DFT results

We ran PBE0-D3(BJ) on the gas-phase reaction Ba(Me-amd)2 → Ba(Me-amd) + Me-amd (Me-amd: N,N'-dimethylacetamidinato) (remark: not checked against measurements) and found that its BDE at 298 K is 356.8 kJ mol⁻¹ and its entropy change of the reaction at 298 K and 1 bar is 179 J/(mol K).
When an O atom (bonded to 2 In and 3 Zn; 3.44 Å from the defect) at interstitial H (charge -1; as H on metal; nearest metals In at 1.9 Å, Zn at 1.9 Å, Zn at 3.0 Å, In at 3.1 Å and In at 3.3 Å) in amorphous In-Ga-Zn oxide (In:Ga:Zn = 5:1:6) is calculated with HSE06 on r²SCAN geometries (remark: such values missed their lab check; a learned potential made the glass; usually not the lowest form at this charge), the ¹⁷O NMR quadrupolar coupling parameter C_Q is 1.65 MHz.
We ran HSE06 on r²SCAN geometries on a Zn atom (bonded to 5 O; 3.54 Å from the defect) at an O vacancy holding one H (charge -1; as H on metal; the missing O was bonded to 1 In and 3 Zn; nearest metals In at 1.4 Å, Zn at 2.2 Å, Zn at 2.4 Å, Zn at 3.0 Å and In at 3.2 Å) in amorphous InGaZnO4 (remark: such values missed their lab check; a learned potential made the glass; metals trap two of the electrons, and in HSE06 such forms are almost never as stable as charge +1; includes a lasting rearrangement of the glass; the sign means little, as η is near 1) and found that its nuclear quadrupole coupling constant C_Q of ⁶⁷Zn is 8.0 MHz.
We ran PBEsol + transition-state theory with r²SCAN vibrations on a native silicon interstitial in ditantalum silicide (I4/mcm) (remark: the same calculation in r2SCAN missed its lab check on diffusion in compounds) and found that its log₁₀ of the defect's own diffusivity parallel to c (cm²/s, not multiplied by defect concentration) at 300 °C is -10.5.
When the splitting of adsorbed CO into C and O adatoms on Ni/Si-terminated NiSi(111) is calculated with harmonic transition-state theory on r²SCAN+rVV10//rev-vdW-DF2 (remark: the same calculation in rev-vdW-DF2 missed its lab check on barriers; the surface itself rearranges), the log10 of the reverse rate coefficient in s⁻¹ per surface site at 300 °C, for unit coverages of the reacting species is -7.3.
We ran r²SCAN-D4//ωB97X-D3(BJ) on the gas-phase dissociative ionization e⁻ + Ta(NtBu)H → Ta(NtBu)⁺ + H + 2 e⁻ (remark: not checked against measurements; a ground state's spin is unsure; lacks the spin-orbit correction) and found that its thermochemical threshold at 0 K is 9.46 eV.
We ran PBE0-D3(BJ)//ωB97X-D3(BJ) on the gas-phase ion-pair formation e⁻ + HfCpMe3 → HfMe3⁺ + Cp⁻ + e⁻ (remark: not checked against measurements) and found that its thermochemical threshold at 0 K is 9.01 eV.
We ran r²SCAN on r²SCAN+rVV10 geometries on a polar o-phase (Pca21) HfO2 (110) film with 8 layers of metal ions and vacuum on both sides (top and bottom surfaces each with 3 adsorbed H2O per 36 Å² cell, polar direction c) (remark: not checked against measurements; sensitive to the arrangement of H) and found that its abs(E_vac(top face) − E_vac(bottom face)) is 0.01 eV.
We ran ωB97M-V/SMD//B3LYP-D4 with no outer waters on the aqueous [CrF(OH)3(H2O)2]⁻ ion (spin-3/2 octahedral complex) and found that its highest occupied molecular orbital (HOMO) energy is -9.037 eV, its LUMO energy (may be a diffuse state) is 0.738 eV, its solvation energy ΔE_solv in implicit solvent is -386.1 kJ mol⁻¹ and its total dipole moment (COM origin) is 6.37 D.
We ran ωB97M-V//ωB97X-D3(BJ) on the gas-phase dissociation CuH(dmap)⁻ → CuH + dmap⁻ (dmap: 1-dimethylamino-2-propoxo) (remark: not checked against measurements) and found that its energy of dissociation at 0 K is 2.60 eV.
When the reaction O-H* + MoO2Cl2 → O-MoO2Cl* + HCl at a full inhibitor layer of butylphosphonic acid (bound by BuPO3H2 + OH* → PC4H10O3* + H2O; 4.5 per nm²) on hydroxylated (-111) surface of monoclinic ZrO2, with 4.5 bridging OH groups per nm² (1.33 nm² surface unit cell, gas-phase pressure of 10 Pa) is calculated with transition-state theory on r²SCAN+rVV10 (remark: not checked against measurements; from a constrained structure, not a true saddle; the final products' energy is unknown; the reference layer relaxed to a lower form; with estimated vibrations), the log10(net TOF / s⁻¹) at 250 °C, without competing reactions is -29.9, the log10(net TOF / s⁻¹) at 400 °C, without competing reactions is -23.6 and the log10(net TOF / s⁻¹) at 550 °C, without competing reactions is -19.6.
We ran r²SCAN+rVV10 on the Zr(0001)/w-Al0.75Sc0.25N(0001)/Zr(0001) junction in short circuit (8 cation planes thick, ordered alloy with zigzag chains of the rarer cation, hcp Zr strained to fit the film, single domain, planes counted from the interface that the polarization points away from) (remark: not checked against measurements; an interface reacted) and found that its out-of-plane polar offset Δz(cation–anion) at cation plane 7 is 0.57 Å and its out-of-plane polar offset Δz(cation–anion) at cation plane 8 is 0.57 Å.